Computed values

Compound, Functional, Remark, "ΔE_dim per dimer, negative when the dimer is bound [eV]"
gaseous GaBr3, HSE06-D3(BJ)//r²SCAN+rVV10, only r2SCAN+rVV10 has a lab check's verdict, -0.97
gaseous InF2(CH3), HSE06-D3(BJ)//r²SCAN+rVV10, only r2SCAN+rVV10 has a lab check's verdict, -2.00